Simulation summary

| compound | space group | theory | electron effective mass along the b axis [mₑ] | electron effective mass me* at 12° from a [mₑ] | electron effective mass in a direction tilted 12 degrees from the perpendicular to the ab plane [mₑ] |
|---|---|---|---|---|---|
| SrCdB2O5 | C2/c | r2SCAN meta-GGA | 0.45 | 0.48 | 0.58 |